Computed values

Crystal & Symmetry & Case & Method & Result \\
\hline
potassium pentavanadate & P31m & - & DFT-HSE06 & calculated energy band gap 3.53 eV \\
BaHfSe3 & P-1 & (010) surface & r2SCAN+rVV10 & specific surface energy 0.36 J/m² \\
Hf2 N4 Ta1 & Fd$\bar{3}$m & - & DFT-r2SCAN & modulus of rigidity (G) 109 GPa; E-modulus 285 GPa \\
chalcopyrite copper aluminium disulphide & I$\bar{4}$2d & - & DFT-r2SCAN & high-frequency dielectric constant ε$_∞$ used in the polaron model 6.00; static relative permittivity ε$_s$ entering the polaron model 7.9; average LO phonon energy 54 meV \\
B4 Ta1 Y1 & Pbam & - & DFT-r2SCAN & magnetic moment per atom 0.00 μB/atom \\
Ag2 Cd1 Ge1 S2 Te2 & C2 & (100) facet & the study of adsorption in HSE06+D4 (starting from r2SCAN+rVV10's structures) & ΔE$_{ads}$(CO) at the HSE06-D4 level -0.23 eV \\
calcium molybdenum oxide & I4$_1$/amd & - & r2SCAN+rVV10 & magnetic moment per atom 0.00 μB/atom \\
La1 O4 Y1 & Cm & - & r2SCAN+rVV10 & B$_0$ 145 GPa \\